Calculated properties

Within DFT-PBEsol, MnPt3 in P4/mmm (under biaxial strain of +1.6% in the (001) plane) is found to have an electronic density of states near the Fermi level (within about 0.4 eV) of 0.906 states/eV per atom, a maximum atom-resolved spin moment of 3.293 μB and a mean in-plane stress (negative in compression) of 4.949 GPa. Experiment gives unstrained MnPt3 (Pm-3m) an ordered moment of 3.72 μB (for Mn, Mn site, incompletely ordered alloy, polarized neutron diffraction). Within r2SCAN+D3(BJ), C8H6N2O2S4 in P-1 (under 2 GPa pressure) is found to have a theoretical lowest direct band-gap energy E_dir of 1.132 eV. Within SOGGA, AgAu3O4 in P-1 (P-1 order with 46% unlike pairs) (remark: doubtful: it includes the strain energy of another functional's geometry) is found to have a formation energy per atom of -0.07 eV per atom. VAu4 in I4/m (↑↑↓ spin order) was studied in DFT-PBEsol, where its average nearest-neighbor distance equals 2.795 Å.